DFT results

- Cu2ScAl3O8 [R-3m]: GGA-PBEsol atomic volume 10.0 Å^3/atom
- cubic CaLaRu2O6 [Fm-3m]: GGA-PBE atomic volume 12.3 Å^3/atom